- CuLaSbO in P4/nmm: r²SCAN+rVV10 bulk modulus 73 GPa
- Cs2Mg2S3O12(100) surface in P2_13: r²SCAN surface energy 0.55 J/m2